First-principles data

AgHg2AlTe4 [I-42m], temperature: 600, bands: hse06, carriers: holes, doping: 19
functional: phonons at Γ and the response to a field (r2SCAN+rVV10)
relative permittivity εr (static, AMSET input): 17.2
effective polar optical phonon energy: 10 meV

Ra2LuTaO6 [R-3m, rhombohedral]
functional: PBE0
formation energy: -3.19 eV per atom